Formula & Space group & observed & Method & Remark & E$_{form}$ [eV per atom] \\
\hline
ordered TaSi$_{0.75}$Ge$_{0.25}$S & No. 121 & - & rev-vdW-DF2 & doubtful: it includes the strain energy of another functional's geometry & -0.7 \\
Ba$_2$LaO$_6$Ta & No. 12 & - & r2SCAN & - & -3.4 \\
ordered Ga$_{0.8}$Al$_{0.2}$N & No. 82 & - & LDA & - & -1.0 \\
Cu$_2$GaSi & No. 123 & - & WC & doubtful: it includes the strain energy of another functional's geometry & 0.1 \\
C$_3$Mo$_2$Ti$_2$ & No. 139 & - & PET-OMat-S (machine-learned potential) & - & -0.4 \\
Zr2TeSe & Imma & - & HSE06+D3(BJ) & - & -1.3 \\
NaAlO2 & I-42d & NaAlO2 (Pna21): formation enthalpy = -273 kcal/mol (298 K) & RPA@r2SCAN & - & -2.9 \\
MgNb$_2$Sc & No. 123 & - & HSE06 & - & 0.2 \\
ordered TiSnTe$_{0.5}$S$_{1.5}$Se$_2$ & No. 1 & - & optB86b-vdW & doubtful: it includes the strain energy of another functional's geometry & -0.6 \\
HfZn3 & P63/mmc & - & rMS-RPBEl & doubtful: it includes the strain energy of another functional's geometry & -0.2 \\
Al$_{10}$TaW & No. 149 & - & WC & - & -0.2 \\
AlMgRhTi & No. 216 & - & PBEsol & - & -0.6 \\
ordered Ba$_{0.5}$Sr$_{0.5}$CuAs & No. 164 & - & HSE06 & - & -0.9 \\
MgS$_4$Se$_2$Zn$_5$ & No. 156 & - & LDA & - & -0.9 \\
As$_4$CaP$_2$Sr$_5$ & No. 38 & - & PET-OMAD-S (machine-learned potential) & - & -1.1 \\
MgZnGa4O8 & R3m & - & r2SCAN & - & -2.2 \\
Rb2CdZnBi2 & P-6m2 & - & LDA & - & -0.3 \\
CaSSbY & No. 160 & - & PBEsol & - & -1.6 \\
CGe$_2$Si$_6$Sn$_3$ & No. 5 & - & PET-OMAD-S (machine-learned potential) & - & 0.2 \\
OSe$_4$Zn$_5$ & No. 119 & - & HSE06 & - & -0.9 \\
AlLaPt$_2$ & No. 166 & - & vdW-DF2 & - & -1.2 \\
TiAlC2 & P-6m2 & - & LAK & - & -0.1 \\
ordered Mg$_{0.2}$Cd$_{0.8}$Se$_{0.2}$Te$_{0.8}$ & No. 160 & - & rev-vdW-DF2 & - & -0.6 \\
Ti2NbIr & Ama2 & - & PET-OMAD-S (machine-learned potential) & - & -0.5 \\